Calculated properties

formula & symmetry & case & method & result \\
\hline
LaBC & I4mm & - & r2SCAN meta-GGA & N(E) within ~0.4 eV of E$_F$ 0.385 states/eV per atom; excess enthalpy over a mechanical mixture of I4/mmm LaC$_2$ and I4/mmm LaB$_2$ -39.34 meV per atom \\
BaPtSb (barium platinum antimonide) & P-6m2 & neutral antimony self-interstitial, 24-atom cell & DFT (PBEsol) & N(E) within ~0.4 eV of E$_F$ 0.424 states/eV per atom \\
ordered Hf$_{0.5}$Zr$_{0.5}$N & P3m1 & - & DFT (PBEsol) & N(E) within ~0.4 eV of E$_F$ 0.325 states/eV per atom \\
TlTi$_5$Se$_8$ (thallium titanium selenide) & C2/m & neutral thallium self-interstitial, 28-atom cell & DFT (PBE) & N(E) within ~0.4 eV of E$_F$ 0.669 states/eV per atom \\
rock-salt scandium monocarbide & - & neutral hydrogen at an interstitial site, 54-atom cell & DFT (PBEsol) & N(E) within ~0.4 eV of E$_F$ 0.679 states/eV per atom \\
SrAl$_4$ intermetallic & I4/mmm & neutral vacancy on the strontium sublattice, 25-atom cell & DFT (PBEsol) & N(E) within ~0.4 eV of E$_F$ 0.285 states/eV per atom \\
PtPdTe4 & P2/m & - & DFT (PBEsol) & N(E) within ~0.4 eV of E$_F$ 0.429 states/eV per atom \\
ordered Hf$_{0.5}$Zr$_{0.5}$GeS & P4mm & - & r2SCAN meta-GGA & N(E) within ~0.4 eV of E$_F$ 0.171 states/eV per atom \\
YB6 & Pm-3m & Hf substituting for Y, 1 in 8 & optB88-vdW & N(E) within ~0.4 eV of E$_F$ 0.124 states/eV per atom \\
ordered Ta$_{0.5}$Nb$_{0.5}$N & Pmma & zirconium atom occupying a niobium lattice site, 1 in 8 & LAK & N(E) within ~0.4 eV of E$_F$ 0.195 states/eV per atom \\
Ni$_6$InAs (nickel indium arsenide) & P4/mmm & - & DFT (PBEsol) & N(E) within ~0.4 eV of E$_F$ 0.700 states/eV per atom \\
OsPt$_4$ intermetallic & R-3m & neutral vacancy on the platinum sublattice (next to 12 Pt), 35-atom cell & rev-vdW-DF2 & N(E) within ~0.4 eV of E$_F$ 1.139 states/eV per atom \\
NbSSe & - & bromine atom occupying a selenium lattice site in a sheet, 25% Br & DFT (PBE) & N(E) within ~0.4 eV of E$_F$ 0.527 states/eV per atom \\
Nb2CSn MAX phase & P63/mmc & - & SCAN & N(E) within ~0.4 eV of E$_F$ 0.460 states/eV per atom \\
A15 trimolybdenum silicide & - & germanium atom occupying a silicon lattice site, 1 in 8 & r2SCAN meta-GGA & N(E) within ~0.4 eV of E$_F$ 0.463 states/eV per atom \\
Si6C5Ge & Pmm2 & - & TPSS & N(E) within ~0.4 eV of E$_F$ 0.081 states/eV per atom \\